Computed values

Within r²SCAN, BaSr<sub>5</sub> (C2/m) is found to have a cohesive energy per atom of 1.86 eV per atom, a DOS at E<sub>F</sub> of 0.32 per eV per atom, a Sommerfeld constant without mass enhancement of 4.44 mJ/(mol K²) and a theoretical density of 2.74 g cm⁻³.